Computed values

compound  symmetry  case  theory  result
RhIrZn<sub>4</sub>Si<sub>2</sub>  P-6m2  193Ir Mössbauer spectrum  DFT (r2SCAN)  isomeric shift of iridium referred to Ir metal 0.57 mm/s
Zr2Ti3Ir  R-3m  193Ir Mössbauer spectrum  DFT (r2SCAN)  isomeric shift of iridium referred to Ir metal 2.41 mm/s
Ti<sub>2</sub>IrPdAl<sub>2</sub>  P-6m2  193Ir Mössbauer spectrum  DFT (r2SCAN)  isomeric shift of iridium referred to Ir metal 1.00 mm/s
IrPt3Zn4  P4/mmm  193Ir Mössbauer spectrum  DFT (r2SCAN)  isomeric shift of iridium referred to Ir metal -0.75 mm/s
Ir<sub>2</sub>CuGa<sub>2</sub>  P4/mbm  193Ir Mössbauer spectrum  DFT (r2SCAN)  isomeric shift of iridium referred to Ir metal -0.52 mm/s
Ca3IrAg  Fmmm  193Ir Mössbauer spectrum  DFT (r2SCAN)  isomeric shift of iridium referred to Ir metal 1.69 mm/s
CeIr<sub>3</sub>Si<sub>2</sub>  P6/mmm  193Ir Mössbauer spectrum  DFT (r2SCAN)  isomeric shift of iridium referred to Ir metal -0.05 mm/s
Cs2KIrI6  Fm-3m  193Ir Mössbauer spectrum  r²SCAN+rVV10  isomeric shift of iridium referred to Ir metal -1.88 mm/s; Mössbauer quadrupole splitting of iridium 0.00 mm/s
Y3RhIr2InSn2  Amm2  193Ir Mössbauer spectrum  DFT (r2SCAN)  isomeric shift of iridium referred to Ir metal 1.05 mm/s
RuIrGaGe  F-43m  193Ir Mössbauer spectrum  DFT (r2SCAN)  isomeric shift of iridium referred to Ir metal -1.10 mm/s; Mössbauer quadrupole splitting of iridium 0.00 mm/s
V<sub>5</sub>Ru<sub>6</sub>Ir  Immm  193Ir Mössbauer spectrum  DFT (r2SCAN)  isomeric shift of iridium referred to Ir metal 1.06 mm/s
CaLaIrGe2  C2/m  193Ir Mössbauer spectrum  DFT (r2SCAN)  isomeric shift of iridium referred to Ir metal 0.60 mm/s
Mn<sub>2</sub>Co<sub>2</sub>IrPtGa<sub>2</sub>  P-4m2  193Ir Mössbauer spectrum  DFT (r2SCAN)  isomeric shift of iridium referred to Ir metal 0.12 mm/s
Sc<sub>2</sub>MgIr<sub>4</sub>Ga  P4/mmm  193Ir Mössbauer spectrum  DFT (r2SCAN)  isomeric shift of iridium referred to Ir metal -0.01 mm/s
Zr3RhIr2  Immm  193Ir Mössbauer spectrum  DFT (r2SCAN)  isomeric shift of iridium referred to Ir metal 2.27 mm/s
Ti<sub>8</sub>IrPd<sub>3</sub>  P4/mmm  193Ir Mössbauer spectrum  DFT (r2SCAN)  isomeric shift of iridium referred to Ir metal 1.38 mm/s
ScNiIr  Imma  193Ir Mössbauer spectrum  DFT (r2SCAN)  isomeric shift of iridium referred to Ir metal 1.52 mm/s
Ti<sub>4</sub>IrGa  C2/m  193Ir Mössbauer spectrum  DFT (r2SCAN)  isomeric shift of iridium referred to Ir metal 1.70 mm/s
CrCo2Ir  Ama2  193Ir Mössbauer spectrum  DFT (r2SCAN)  isomeric shift of iridium referred to Ir metal 1.37 mm/s
Ti<sub>4</sub>Nb<sub>4</sub>Ir  I4/mmm  193Ir Mössbauer spectrum  DFT (r2SCAN)  isomeric shift of iridium referred to Ir metal 1.50 mm/s
IrPt<sub>2</sub>Sb<sub>6</sub>  P-31m  193Ir Mössbauer spectrum  DFT (r2SCAN)  isomeric shift of iridium referred to Ir metal -0.79 mm/s
skutterudite IrAs<sub>3</sub>  -  193Ir Mössbauer spectrum  DFT (r2SCAN)  isomeric shift of iridium referred to Ir metal -0.13 mm/s
V<sub>12</sub>IrSn<sub>3</sub>  Pmmm  193Ir Mössbauer spectrum  DFT (r2SCAN)  isomeric shift of iridium referred to Ir metal 2.18 mm/s
IrPdGe<sub>2</sub>  P2<sub>1</sub>/m  193Ir Mössbauer spectrum  DFT (r2SCAN)  isomeric shift of iridium referred to Ir metal -0.50 mm/s
LaIrIn2Bi  P4/mmm  193Ir Mössbauer spectrum  r²SCAN+rVV10  isomeric shift of iridium referred to Ir metal 1.29 mm/s
Sc<sub>2</sub>IrPdIn<sub>4</sub>  Amm2  193Ir Mössbauer spectrum  DFT (r2SCAN)  isomeric shift of iridium referred to Ir metal 0.09 mm/s
Ir<sub>2</sub>PtB<sub>2</sub>  I4/mmm  193Ir Mössbauer spectrum  DFT (r2SCAN)  isomeric shift of iridium referred to Ir metal 0.07 mm/s
La7Rh4Ir  Cm  193Ir Mössbauer spectrum  DFT (r2SCAN)  isomeric shift of iridium referred to Ir metal 3.61 mm/s
TaNiIr  Cmcm  193Ir Mössbauer spectrum  DFT (r2SCAN)  isomeric shift of iridium referred to Ir metal 2.04 mm/s
Ir<sub>2</sub>In<sub>9</sub>  P2<sub>1</sub>/c  193Ir Mössbauer spectrum  DFT (r2SCAN)  isomeric shift of iridium referred to Ir metal -0.97 mm/s
Ba<sub>3</sub>Ir<sub>2</sub>Si<sub>4</sub>  C2/m  193Ir Mössbauer spectrum  DFT (r2SCAN)  isomeric shift of iridium referred to Ir metal 0.68 mm/s
cubic Sr2IrNbO6  Fm-3m, No. 225  193Ir Mössbauer spectroscopy  DFT (r2SCAN)  isomeric shift of iridium referred to Ir metal -1.90 mm/s; Mössbauer quadrupole splitting of iridium 0.00 mm/s